DFT results

crystal & space group & experiment & theory & remark & ΔHf [eV/atom] \\
\hline
PbBi2SnO6 & R3 & - & DFT (LDA) & - & -1.3 \\
Ti2Mo2N3 & C2/m & - & hybrid DFT (HSE06) & doubtful: it includes the strain energy of another functional's geometry & -1.0 \\
Mg5InZn & P4/mmm & - & SevenNet-0 (machine-learned potential) & - & 0.0 \\
ordered In0.25Ga0.75Sb & Pmm2 & - & DFT-PBEsol & - & -0.1 \\
SrZrO3 & Pnma & formation enthalpy -1767.3 kJ/mol (298 K) & DFT (r2SCAN) & - & -3.6 \\
SrGeAs2O8 & C2/m & - & r²SCAN+D3(BJ)-ATM & doubtful: it includes the strain energy of another functional's geometry & -1.9 \\
WTiRh6 & P-6m2 & - & optB88-vdW & doubtful: it includes the strain energy of another functional's geometry & -0.5 \\
ordered K2.5Rb0.5Au2Br0.5Cl0.5 & Imm2 & - & DFT (r2SCAN) & - & -0.9 \\
HfAs2 & P4/nmm & - & DFT (LDA) & doubtful: it includes the strain energy of another functional's geometry & -0.8 \\
SrAuSi & P63/mmc & - & MACE-MPA-0 (machine-learned potential) & - & -0.6 \\
Ba2TaSnO6 & Fm-3m & - & r²SCAN+D3(BJ)-ATM & - & -2.8 \\
YGa2Ge2 & P-3m1 & - & MACE-MPA-0 (machine-learned potential) & - & -0.4 \\
Tl2TeCl2Br4 & I4/m & - & DFT (r2SCAN) & - & -0.9 \\
TiAl5 & R-3c & - & DFT (r2SCAN) & - & -0.2 \\
PtRh2Zn & Cmmm & - & r²SCAN+SOC & - & -0.2 \\
Nb4V2C3 & P31m & - & hybrid DFT (HSE06) & - & -0.6 \\
Pt2CuAl & I4/mmm & - & DFT (LDA) & - & -0.7 \\
Ag2CaSiTe4 & I-42m & - & MACE-MPA-0 (machine-learned potential) & - & -0.5 \\
TaNbMo & I4/mmm & - & optB88-vdW & doubtful: it includes the strain energy of another functional's geometry & -0.1 \\
ordered FeAl0.5Ga1.5 & C2 & - & r²SCAN+rVV10 & - & 0.0 \\
HfSnS3Te & P3m1 & - & DFT (r2SCAN) & doubtful: it includes the strain energy of another functional's geometry & -1.0 \\
TaZrC2 & Pmmn & - & rSCAN & doubtful: it includes the strain energy of another functional's geometry & -0.9 \\
BaScZn & P4/mmm & - & hybrid DFT (HSE06) & doubtful: it includes the strain energy of another functional's geometry & 0.1 \\
CoNi & Pm-3m & - & hybrid DFT (HSE06) & - & 0.0 \\